Computed values

Cs6O2BrCl (space group R3, #146) | HSE06 | calculated smallest valence-to-conduction band separation at the same k-point 1.85 eV | calculated energy gap including spin-orbit interaction 1.85 eV
Sr2PaScSb4 (space group P2/m, #10) | HSE06 | calculated smallest valence-to-conduction band separation at the same k-point 0.45 eV | calculated energy gap including spin-orbit interaction 0.30 eV | calculated SOC-corrected minimum direct gap 0.30 eV
LiPaSb2S6 (space group R3, #146) | HSE06 | calculated smallest valence-to-conduction band separation at the same k-point 2.33 eV | calculated energy gap including spin-orbit interaction 2.13 eV | calculated SOC-corrected minimum direct gap 2.15 eV
RbHoP4O12 (space group P21/c, #14) | HSE06 (remark: 4f levels left out) | calculated smallest valence-to-conduction band separation at the same k-point 7.59 eV
Na2PbO3 (space group C2/m) | HSE06 | calculated smallest valence-to-conduction band separation at the same k-point 2.68 eV | calculated energy gap including spin-orbit interaction 2.59 eV | calculated SOC-corrected minimum direct gap 2.68 eV
CrSeS (space group P-3m1) | HSE06 | calculated smallest valence-to-conduction band separation at the same k-point 0.76 eV
Zn2CoTeO6 (space group C2/c, #15) | HSE06 | calculated smallest valence-to-conduction band separation at the same k-point 2.31 eV | calculated energy gap including spin-orbit interaction 2.31 eV
YZn3P3 (space group P63/mmc, #194) | HSE06 | calculated smallest valence-to-conduction band separation at the same k-point 1.97 eV | calculated energy gap including spin-orbit interaction 0.77 eV
C3H6N10O2 (space group Pc, #7) | HSE06 | calculated smallest valence-to-conduction band separation at the same k-point 3.34 eV | calculated energy gap including spin-orbit interaction 3.34 eV
Ag2MgGeTe4 (space group I-42m, #121) | HSE06 | calculated smallest valence-to-conduction band separation at the same k-point 0.81 eV | calculated energy gap including spin-orbit interaction 0.57 eV | calculated SOC-corrected minimum direct gap 0.57 eV
Rb2U3PuO12 (space group R-3m, #166) | HSE06 | calculated smallest valence-to-conduction band separation at the same k-point 3.30 eV
Li4GdBiO6 (space group C2, #5) | HSE06 | calculated smallest valence-to-conduction band separation at the same k-point 3.45 eV | calculated energy gap including spin-orbit interaction 3.29 eV